Simulation summary

formula & symmetry & experiment & functional & remark & result \\
\hline
KPt2As2 & C2/m, #12 & - & r2SCAN+rVV10 & - & formation energy per atom -0.46 eV per atom \\
RbB2F7 & P1, #1 & - & DFT-r2SCAN & - & ε_inf 1.74; lowest zone-centre optical mode frequency 36 1/cm; highest optical phonon frequency for q → 0 including the nonanalytic term 1327 1/cm \\
NbAs & P-6m2 & - & DFT-r2SCAN & - & formation energy per atom -0.79 eV per atom \\
scheelite-type HfSiO4 & I41/a & - & DFT-r2SCAN & - & electron density-of-states effective mass 16.28 m0; m*e along the lightest axis 4.06 m0; m*e along the heaviest axis 14.55 m0; vertical energy gap from the conduction band edge to the next band up 0.24 eV; valence-band DOS effective mass 6.03 m0; minimum eigenvalue of the hole effective-mass tensor 1.67 m0 \\
Ac2MgSnO6 & R-3, #148 & - & DFT-r2SCAN & - & electron density-of-states effective mass 0.40 m0; m*e along the lightest axis 0.37 m0; m*e along the heaviest axis 0.43 m0; vertical energy gap from the conduction band edge to the next band up 0.81 eV; valence-band DOS effective mass 9.21 m0; minimum eigenvalue of the hole effective-mass tensor 1.11 m0 \\
Ca3Ag2ZnPb3 & P-6m2, #187 & - & DFT-PBEsol & - & current spin polarization (I_maj − I_min)/(I_maj + I_min) 0.0 % \\
NaB2F7 & P2_1, #4 & - & r2SCAN+rVV10 & - & average volume per atom 13.2 Å³/atom \\
β-silicon nitride & P6_3/m, #176 & static permittivity = 7.9 (ceramic, hot-pressed, at 10 GHz) & DFT-r2SCAN & - & ε(0) 7.7 \\
Mo3Ir4Sn8 & P-3m1, #164 & - & DFT-r2SCAN & the magnetic order is undecided & magnetic moment per atom 0.10 Bohr magnetons per atom \\
Lu2IrPt & P4/mmm, #123 & - & DFT-r2SCAN & - & ρ 15.98 g/cm³; E_hull (compound itself excluded from the hull) 23 meV per atom; cohesive energy Ec 6.54 eV per atom; density of states at the Fermi level 0.47 per eV per atom \\
lithium tetrabromoaluminate & P2_1/m, #11 & - & DFT-PBEsol & - & ρ 3.29 g/cm³ \\
ordered NaAlSe0.5S1.5 & Fmm2, #42 & - & DFT-r2SCAN & - & formation energy per atom -1.33 eV per atom \\
Sc2Sn7 & I-4m2, #119 & - & r2SCAN, for the best-conducting or the mean polarisation & - & lowest plasmon energy (best-conducting or mean polarization) 14.98 eV \\
tin monophosphide & I4mm, #107 & density = 5.68 g/cm³ (GeP type, tetragonal, high-pressure phase quenched to ambient, powder X-ray diffraction) & DFT-r2SCAN & - & ρ 5.55 g/cm³; cohesive energy Ec 3.33 eV per atom; density of states at the Fermi level 0.24 per eV per atom \\
gamma-stannous fluoride & - & - & r2SCAN+rVV10 & - & magnetic moment per atom 0.00 Bohr magnetons per atom \\
KMn2AuP2 & I4mm, #107 & - & r2SCAN+rVV10 & - & magnetic moment per atom 0.00 Bohr magnetons per atom \\